Calculated properties

compound	space group	method	remark	total magnetic moment per atom [μ_B/atom]
aluminum trihydride	Pm3̄m	r2SCAN	-	0.00
Li2MgIrSi	R3m	PBEsol	-	0.00
Os₂CuAu₂Al₃	P4/mmm	PBEsol	-	0.00
ZrCuBe	P63/mmc	r2SCAN	-	0.17
copper tetraiodomercurate	P4̄m2	r2SCAN	-	0.00
Ca(SCN)2	C2/c	r2SCAN	-	0.00
CuSn₃As₄	P4̄3m	r2SCAN+rVV10	-	0.00
NdRu2BeC	Cmcm	r2SCAN	4f moments left out	0.00
Ca₂TiO₄	Pbca	r2SCAN	-	0.00
Sr₂Zn₂SbP₃	Imm2	r2SCAN	-	0.00
LiLu(CN2)2	C2/m	r2SCAN	-	0.00
Nb₂CuBe₃	R3̄m	r2SCAN	the magnetic order is undecided	0.00
BiAuO₃	Pnma	r2SCAN	-	0.00
RaBeCl₄	I4₁/a	PBEsol	-	0.00
Li2AuN	F-43m	PBEsol	-	0.00
Mg₂RuH₆	Fm3̄m	r2SCAN+rVV10	-	0.00
Na₂NiRhGe₂	P4̄m2	r2SCAN	the magnetic order is undecided	0.00
cementite-type Cr₃C	-	r2SCAN	-	0.01
Cu₂BeSiSe₄	I4̄2m	r2SCAN	-	0.00
Na₃SrB₅O₁₀	P1̄	r2SCAN+rVV10	-	0.00
YbSiF₆	R3̄m	r2SCAN	-	0.00
Ru₂Ir₇C	P3̄m1	r2SCAN	-	0.00
K₃Al₂As₃	P2₁/m	r2SCAN+rVV10	-	0.00
NaCoC₄O₄	P4̄3m	r2SCAN	-	0.00
LaI₂F	P6₃/mmc	r2SCAN+D4	-	0.00
Cs₂Cu₃Se₃	Cm	r2SCAN+rVV10	-	0.00
strontium monoxide	P6₃/mmc	HSE06	-	0.00
alpha-zirconium(IV) fluoride	-	r2SCAN	-	0.00
LiTlBi2	P4/mmm	r2SCAN+rVV10	-	0.00
lead carbodiimide	P2₁/m	r2SCAN+rVV10	-	0.00
Na₄SnSb₃	Pmm2	r2SCAN+rVV10	-	0.00
Sc₂Cu	I4/mcm	r2SCAN	-	0.42